Calculated properties

CrB-type VB(001) in Cmcm, orthorhombic (film thickness 7.4 Å) was studied in PBE, where its work function φ equals 3.97 eV.